crystal; case; theory; remark; result
OCH3-terminated α-cristobalite SiO2(101) (4.9 OCH3/nm²); Mo(CO)6 adsorbed, cell footprint 1.63 nm²; r²SCAN+rVV10; a lower, reacted state exists; "change in the cell's dipole moment on adsorption (positive if its positive end points outward) -0.28 e Å; zero-point energy correction to the adsorption energy 0.02 eV; harmonic entropy change of adsorption, ΔS_ads(250 °C, 1 bar) -173 J/(mol K)"
wz-CoO(0001) with 5.7 bridging OH nm⁻², as a model of the native oxide on cobalt; "H2O adsorbed on a full inhibitor layer of (dimethylamino)trimethylsilane (bound by SiMe3(NMe2) + H* → SiC3H9* + C2H7N; 2.8 per nm²), cell footprint 1.40 nm²"; transition-state theory on rev-vdW-DF2//r²SCAN+rVV10; "r2SCAN+rVV10 missed its lab check on layers' densities and losses; includes a rearrangement of the surface; this method nearly closes the oxide's gap"; log10 k_des (k_des in s⁻¹) for desorption of the intact molecule at 150 °C 12.7
amorphous HfO2 film surface with an areal OH density of 6.7/nm²; "trichloro(cyclopentadienyl)hafnium adsorbed on a full inhibitor layer of acetic acid (bound by AcOH + OH* → C2H3O2* + H2O; 6.7 per nm²), less one molecule per cell,, 10 Pa gas pressure, 1.19 nm² cell"; transition-state theory on r²SCAN+rVV10; "not checked against measurements; one patch of a glass that a learned potential made; with estimated vibrations"; log10 θeq of the intact molecule at 250 °C, neglecting reactions -3.3
Si(100)-(2×1), with one Cl on each dimer atom; reaction MoOCl4 → MoOCl4 (which only trades Cl with the surface, and is left with no bond to it), 1.18 nm² cell, gas at 10 Pa; transition-state theory on r²SCAN+rVV10; "this method missed its lab check on sticking probabilities; the saddle covers only part of the step"; "Arrhenius activation energy of the surface reaction starting from the adsorbed state at 250 °C 1.01 eV; log10 of the prefactor of the reaction from the adsorbed state in s⁻¹ at 250 °C 11.7; lg(k/s⁻¹) for the reaction starting from the adsorbed state, 250 °C 2.0; log10 of the forward rate per site in s⁻¹ at 250 °C, ignoring the reverse reaction -7.1"
bare Cu(111) slab; "reaction Ru(EtCp)2 → C14H17Ru* + H* (by C-H scission; Ru(EtCp)2 = bis(ethylcyclopentadienyl)ruthenium) at a full inhibitor layer of isopropanol (bound by iPrOH → C3H7O* + ½ H2; 3.4 per nm²), less one molecule per cell,, 10 Pa gas pressure, 1.48 nm² cell"; transition-state theory on optB88-vdW//r²SCAN+rVV10; "not checked against measurements; the inhibitors move aside, over an unknown barrier; with estimated vibrations"; "Arrhenius activation energy of the surface reaction starting from the adsorbed state at 250 °C 1.35 eV; lg(k/s⁻¹) for the reaction starting from the adsorbed state, 250 °C 0.8; log10 of the backward rate constant (s⁻¹) at 250 °C 7.7; log10 γ (γ = reaction probability per collision) at 250 °C -7.5"
bare Ru(10-10) slab; "reaction C5H14NSi* → CH2* + C4H12NSi* at a full inhibitor layer of (dimethylamino)trimethylsilane (bound by SiMe3(NMe2) → SiC5H14N* + ½ H2; 2.2 per nm²), cell footprint 0.92 nm²"; RPBE//r²SCAN+rVV10; "r2SCAN+rVV10 missed its lab check on layers' densities and losses; its electronic state is in doubt; r2SCAN+rVV10's magnetism here may be an artefact; the products may lie far above their lowest places"; reaction energy with products adsorbed -0.17 eV
disordered RuO2 layer on Ru(0001), with 3.8 OH per nm² (a model of ruthenium's native oxide); "reaction MoCl5 → MoCl4* + Cl* at a full inhibitor layer of aniline (bound by aniline + OH* → C6H6N* + H2O; 3.8 per nm²), 1.57 nm² cell, gas at 10 Pa"; transition-state theory on r²SCAN+rVV10; "not checked against measurements; from a constrained structure, not a true saddle; its electronic state is in doubt; one patch of a glass that a learned potential made; the adsorbed precursor is ionized, so this holds only at about one per cell; the top may be a constrained point on the way into the layer; with estimated vibrations"; "log10 of the prefactor of the reaction from the adsorbed state in s⁻¹ at 400 °C 12.2; lg(k/s⁻¹) for the reaction starting from the adsorbed state, 400 °C 5.1"
4H-SiC(0001), with one OH on each top Si atom; reaction O-H* + Hf(MeCp)2Me(OMe) → O-Hf(MeCp)2Me* + MeOH (Hf(MeCp)2Me(OMe) = methoxo(methyl)bis(methylcyclopentadienyl)hafnium), 0.98 nm² cell; rev-vdW-DF2//r²SCAN+rVV10; "not checked against measurements; on the hexagonally stacked one of this polytype's two terraces; the gaseous product is hardly bound there"; reaction energy from the separated reactants to the adsorbed products 0.92 eV
bare Mo(110) slab; "reaction Mo(CO)6 → Mo(CO)6* (between the inhibitors) at a full inhibitor layer of iodoethane (bound by EtI → C2H5* + I*; 2.6 per nm²), 10 Pa gas pressure, 1.54 nm² cell"; transition-state theory on rev-vdW-DF2//r²SCAN+rVV10; "not checked against measurements; from a constrained structure, not a true saddle; the inhibitors move aside, over an unknown barrier; the top is only an upper limit; the top may be a constrained point on the way into the layer; with estimated vibrations"; "log₁₀ of the net reaction rate per surface site (s⁻¹) at 150 °C, side reactions ignored -1.4; log₁₀ of the net reaction rate per surface site (s⁻¹) at 250 °C, side reactions ignored -1.8; log₁₀ of the net reaction rate per surface site (s⁻¹) at 350 °C, side reactions ignored -2.0"
amorphous MoO3 with 4.1 × 10¹⁴ OH/cm² (model of Mo native oxide); "reaction [C2H3O2]* + MoCl5 → Cl* + [C2H3O2]MoCl4* at a full inhibitor layer of acetic acid (bound by AcOH + OH* → C2H3O2* + H2O; 4.1 per nm²), 10 Pa gas pressure, 1.46 nm² cell"; transition-state theory on HSE06-D3(BJ)//r²SCAN+rVV10; "not checked against measurements; a structure isn't fully relaxed; from a constrained structure, not a true saddle; one patch of a glass that a learned potential made; the product can fall back, so it assumes a further step that takes 1 s; the reference layer relaxed to a lower form; with estimated vibrations"; "log₁₀ of the net reaction rate per surface site (s⁻¹) at 250 °C, side reactions ignored -5.5; log₁₀ of the net reaction rate per surface site (s⁻¹) at 400 °C, side reactions ignored -7.3; log₁₀ of the net reaction rate per surface site (s⁻¹) at 550 °C, side reactions ignored -8.4"
bare TiN(100) slab; "reaction [C6H5N]H* + AlH3(NMe3) → [C6H5N]AlH2(NMe3)* + H2 (AlH3(NMe3) = trihydrido(trimethylamine)aluminium) at a full inhibitor layer of aniline (bound by aniline → C6H6N* + ½ H2; 4.5 per nm²), 10 Pa gas pressure, 1.78 nm² cell"; transition-state theory on r²SCAN+rVV10; "not checked against measurements; its electronic state is in doubt; with estimated vibrations"; "Arrhenius activation energy of the surface reaction starting from the adsorbed state at 250 °C 2.03 eV; log10 of the prefactor of the reaction from the adsorbed state in s⁻¹ at 250 °C 12.5; lg(k/s⁻¹) for the reaction starting from the adsorbed state, 250 °C -7.1"
hydroxyl-covered wurtzite ZnO(0001) (bridging OH coverage 5.6 nm⁻²); reaction O-H* + HfCp(NMe2)3 → O-Hf(C5H5)(NMe2)2* + HNMe2 (HfCp(NMe2)3 = (cyclopentadienyl)tris(dimethylamido)hafnium), cell footprint 1.08 nm²; rev-vdW-DF2//r²SCAN+rVV10; "r2SCAN+rVV10 missed its lab check on barriers; a lower path may exist; other bonds change too; the polar slab has an unscreened field"; transition-state energy relative to the separated reactants -1.75 eV
bare Cu(111) vs. methylated amorphous SiO2 standing in for SiOCH, σ(Si-CH3) = 2.8 nm⁻², σ(OH) = 1.4 nm⁻²; initial uptake of bis(hexafluoroacetylacetonato)copper with no inhibitor, precursor partial pressure 10 Pa; transition-state theory on r²SCAN+rVV10 (no better than guessing on published processes); "this method missed its lab check on sticking probabilities; first steps on ideal surfaces, not a film's selectivity; one patch of a glass that a learned potential made; the slab may have a lower form; this approach missed its lab check on selectivity; uptake on Cu(111) may be too high"; "log10 of the uptake selectivity for Cu(111) over SiOCH (ratio of rates) at 150 °C 7.5; log10 of the uptake selectivity for Cu(111) over SiOCH (ratio of rates) at 250 °C 7.3; log10 of the uptake selectivity for Cu(111) over SiOCH (ratio of rates) at 350 °C 6.6"
bare NiAl(110) slab; "reaction [C4H9S]* + HfCl4 → Cl* + [C4H9S]HfCl3 at a full inhibitor layer of butanethiol (bound by BuSH → C4H9S* + ½ H2; 6.5 per nm²), less one molecule per cell,, cell footprint 0.92 nm²"; rev-vdW-DF2//r²SCAN+rVV10; "not checked against measurements; a structure isn't fully relaxed; the reference layer relaxed to a lower form; the top may be a constrained point on the way into the layer"; transition-state energy relative to the separated reactants 3.22 eV
W(110), with half a layer of O in threefold hollows (2×1); RuO4 adsorbed, 1.13 nm² cell; transition-state theory on rev-vdW-DF2//r²SCAN+rVV10; "not checked against measurements; a bond of the adsorbed molecule is much longer than in the gas; includes a rearrangement of the surface"; "Arrhenius activation energy for molecular desorption (250 °C) 6.41 eV; log10 k_des (k_des in s⁻¹) for desorption of the intact molecule at 150 °C -58.9; log10 k_des (k_des in s⁻¹) for desorption of the intact molecule at 250 °C -44.2; log10 k_des (k_des in s⁻¹) for desorption of the intact molecule at 350 °C -34.3; log10 k_des (k_des in s⁻¹) for desorption of the intact molecule at 450 °C -27.2"
La2O3(0001) (hexagonal, hydroxylated, 10.0 OH/nm²); "reaction [C6H5N]H* + Hf(NMe2)4 → [C6H5N]Hf(NMe2)3* + HNMe2 (Hf(NMe2)4 = tetrakis(dimethylamido)hafnium) at a full inhibitor layer of aniline (bound by aniline + OH* → C6H6N* + H2O; 3.3 per nm²), less one molecule per cell,, cell footprint 1.20 nm²"; rev-vdW-DF2//r²SCAN+rVV10; "not checked against measurements; the slab has a lower form; the surface has many forms, and lower ones may exist"; "transition-state energy relative to the separated reactants 0.49 eV; activation energy Ea referenced to the adsorbed state 1.27 eV; reaction energy from the separated reactants to the adsorbed products 0.09 eV; overall reaction energy, separated reactants to separated products 0.05 eV"